elementary step SiHOCH(CH3)2* → CH3CH(CH3)O* + SiH* over the Si termination of C49-TiSi2(021) indexed with a < c < b | harmonic transition-state theory on optB88-vdW//rev-vdW-DF2 (remark: the same calculation in rev-vdW-DF2 missed its lab check on barriers; the surface itself rearranges) | 200 °C forward rate constant, log10(k/s⁻¹): 10.9 | 300 °C forward rate constant, log10(k/s⁻¹): 11.4 | 400 °C forward rate constant, log10(k/s⁻¹): 11.7
amorphous InGaZnO4, Zn atom (neighbours O at 1.99, 1.99 and 2.00 Å; H at 1.59 Å; nearest metal Zn at 2.69 Å; 1.59 Å from the defect) at an O vacancy holding two H (charge 0; as two H on metals; the missing O was bonded to 1 Ga and 3 Zn; nearest metals Zn at 1.7 Å, Zn at 1.9 Å, Zn at 2.5 Å, Ga at 3.1 Å and In at 3.4 Å) | LAK on r²SCAN geometries (remark: such values missed their lab check; a learned potential made the glass) | C_Q(⁶⁷Zn): -20.0 MHz | electric-field-gradient (EFG) asymmetry η: 0.29